formula, case, functional, remark, distance from the attacked Nb to the leaving O [Å], distance from the attacked Nb to the molecule's S [Å], distance from the molecule's S to the transferred H [Å], distance from the leaving O to the transferred H [Å]
amorphous phase of Nb2O5, "reaction Nb-O + H2S → Nb-SH + H-O of one molecule with one Nb-O bond, product of attack on a representative 1.94 Å Nb–O bond, attacked Nb initially coordinated by 7 O, leaving O by 2 Nb at 166° to that bond", r²SCAN+rVV10, a learned potential made the glass; other bonds change too; the attacked bond doesn't fully break, 2.17, 2.62, 3.16, 1.00